Task: estimate the r2SCAN result for a substitutional Te impurity at the Br site (Te$_{\mathrm{Br}}$) (3-fold site) in monoclinic Ba$_{4}$SbBr$_{5}$ in C2/m, No. 12 (1 out of 15).
Answer: a 19.73 Å, b lattice parameter 4.927 Å, unit-cell edge length c 8.694 Å, average distance from the impurity site to the 3 nearest atoms 3.350 Å and change in average atomic volume -0.626 %

Q: What does r2SCAN give for a substitutional F impurity at the O site (F$_{\mathrm{O}}$) (site 4 of 4) in monoclinic BiLaO$_{4}$ in P2$_{1}$/c, No. 14 (1 out of 16)?
A: The a is 8.000 Å, the b lattice parameter is 5.747 Å, the unit-cell edge length c is 8.019 Å, the average distance from the impurity site to the 2 nearest atoms is 2.327 Å and the change in average atomic volume is 1.920 %.

Q: What does r2SCAN give for triclinic VNb$_{4}$TaC$_{3}$ in P1, No. 1?
A: The a is 3.111 Å, the b lattice parameter is 4.912 Å and the unit-cell edge length c is 8.126 Å.

Task: estimate the r2SCAN+rVV10 result for a substitutional Cr impurity at the Ag site (Cr$_{\mathrm{Ag}}$) in orthorhombic AgNCO in Cmcm, No. 63 (1 out of 8).
Answer: a 3.390 Å, b lattice parameter 10.91 Å, unit-cell edge length c 6.044 Å, average distance from the impurity site to the 2 nearest atoms 2.161 Å and change in average atomic volume -3.262 %

Task: estimate the r2SCAN result for Ga3AlAs4 in R3m.
Answer: a 4.010 Å and unit-cell edge length c 78.54 Å

Task: estimate the r2SCAN result for Cd substituting for Hf in rock-salt HfN in Fm-3m (6.25% Cd).
Answer: a 4.540 Å, average distance from the impurity site to the 6 nearest atoms 2.331 Å and change in average atomic volume 0.966 %

Q: What does PBEsol give for PrAuAl in Pnma?
A: The a is 7.400 Å, the b lattice parameter is 4.539 Å, the unit-cell edge length c is 7.631 Å, the mass per unit volume is 9.456 g cm⁻³, the ⟨d$_{NN}$⟩ is 2.777 Å and the shortest nearest-neighbor distance is 2.647 Å.

Q: What does r2SCAN give for In substituting for Pt in B20 PtAl in P213 (1 in 16)?
A: The a is 4.913 Å, the average distance from the impurity site to the 7 nearest atoms is 2.806 Å and the change in average atomic volume is 2.153 %.